{"formula": "GeSi2C2", "sg": "R3m", "case": "at 1.5 GPa", "xc": "r²SCAN", "N(E) within ~0.2 eV of EF [states/eV per atom]": 0.204}
{"formula": "CdTiCl6", "sg": "R-3m", "xc": "PBE", "remark": "doubtful: it includes the strain energy of another functional's geometry", "formation energy per atom [eV/atom]": -1.39}
{"formula": "hexagonal Y2O2S", "sg": "P-3m1", "xc": "HSE03", "computed bandgap [eV]": 3.94, "lab value": "band gap = 4.7 eV"}
{"formula": "CdSnP2", "sg": "R3m", "case": "-1.6% strain applied along the [1-100] axis", "xc": "PET-MAD-S 1.6 (machine-learned potential)", "strain energy per atom [meV per atom]": 1.263, "uniaxial stress (+ tensile, − compressive) [GPa]": -0.965}
{"formula": "vacancy-ordered double perovskite K2TiCl6", "xc": "PBEsol", "remark": "doubtful", "CBM effective mass [m0]": 2.04}
{"formula": "Pb3SnHf2O9", "sg": "P4/mmm", "xc": "MACE-MPA-0 (machine-learned potential)", "remark": "without LO-TO splitting", "highest-frequency Γ mode without LO–TO splitting [1/cm]": 731}
{"formula": "SnMoS4", "sg": "P3m1", "case": "lattice parameters set to SnMoSe4 values", "xc": "PBEsol", "remark": "doubtful", "N(E) within ~0.2 eV of EF [states/eV per atom]": 0.363}
{"formula": "NaBiS2", "sg": "I4_1/amd", "xc": "PET-MAD-S 1.6 (machine-learned potential)", "cell volume per atom [Å^3/atom]": 23.4}
{"formula": "TaCrCN", "sg": "Pmm2", "xc": "PBE", "computed bandgap [eV]": 0.00}
{"formula": "TiSi2C3", "sg": "I-4m2", "case": "under biaxial strain of +2% in the (001) plane", "xc": "PBE", "remark": "doubtful", "low-frequency dielectric constant": 16.5}
{"formula": "SmNi9In2", "sg": "P4/mbm", "xc": "PBE", "formation energy per atom [eV/atom]": -0.21}
{"formula": "Na2H3CO4F", "sg": "P21/m", "case": "+2% biaxial strain in the (010) plane", "xc": "PBEsol", "remark": "doubtful", "orientationally averaged effective hole mass (harmonic average) [m0]": 5.963}